formula & symmetry & case & theory & substitutional energy [eV] \\
\hline
monoclinic GaIn$_{6}$ & C2/m & substitutional Mg on the In site (Mg$_{In}$) (next to 2 Ga and 10 In), 1 in every 24 substituted & PBEsol & -0.19 \\